{"compound": "PdFr₂F₆", "space_group": "Fm3̄m", "method": "SCAN+rVV10", "conduction-band effective mass [m_0]": 3.21}
{"compound": "wurtzite-derived BeSiN₂", "method": "DFT-r2SCAN", "conduction-band effective mass [m_0]": 0.48}